Simulation summary

* CdSn3Se4 [P4/mmm, tetragonal]: PET-OMat-S (machine-learned potential) formation energy -0.44 eV/atom
* Ba2Zn3Ag [R-3m, rhombohedral]: GGA-PBEsol formation energy -0.11 eV/atom
* Ta3Nb2N5 [P-6m2]: OFR2 (remark: doubtful: it includes the strain energy of another functional's geometry) formation energy -1.40 eV/atom
* Be2Sn2P3Bi [C2, monoclinic]: r²SCAN formation energy -0.13 eV/atom
* As4O5 [P21/m, monoclinic]: MS0 (remark: doubtful: it includes the strain energy of another functional's geometry) formation energy -1.14 eV/atom
* Cu2InAlTeSe3 [P1, triclinic]: GGA-PBEsol formation energy -0.43 eV/atom
* Rb2Ag2TiSe4 [C222]: PET-MAD-S 1.6+D3(BJ) (machine-learned potential) formation energy -1.08 eV/atom
* TlMgAlCl6 [P312, trigonal]: vdW-DF2 formation energy -1.82 eV/atom
* LaIr2In2 [I4/mmm, tetragonal]: MACE-MPA-0 (machine-learned potential) formation energy -0.25 eV/atom
* BaInSnH [P3m1, trigonal]: HSE formation energy -0.54 eV/atom
* SrLaPd6Au4 [Immm, orthorhombic]: GGA-PBEsol formation energy -0.53 eV/atom
* Sr4P2BrI [R-3m, rhombohedral]: HSE formation energy -1.67 eV/atom
* VWP2 [Imm2, orthorhombic]: HSE (remark: doubtful: it includes the strain energy of another functional's geometry) formation energy -0.73 eV/atom
* Cu2ThBr6 [P-31m, trigonal]: optB88-vdW formation energy -1.33 eV/atom
* Cd2Mg4S5Se [R3m]: GGA-PBEsol formation energy -1.13 eV/atom
* HfSe2Br2 [P-1, triclinic]: DFT-LDA formation energy -1.34 eV/atom